crystal & space group & method & remark & energy of mixing from V2Au and Nb2Au in the C2/m structure [meV/atom] \\
\hline
Nb₅V₃Au₄ & #1 & r2SCAN meta-GGA & doubtful: the cell and its end members may not have kept one structure & 18.32 \\